DFT results

Q: What does r2SCAN + T-matrix and Boltzmann transport give for a substitutional P impurity at the N site (PN) in beta-Si$_3$N$_4$ (6h N site, charge -2, P relaxed off-centre, no free-carrier scattering, 1×10²⁰ cm⁻³, direction-averaged) (remark: this method missed its lab check on dopants that give free carriers; the defect's scattering is probably a little low; this method makes the pure crystal's conductivity far too high)?
A: The extra thermal resistivity at T = 300 K is 7.5 m K/kW.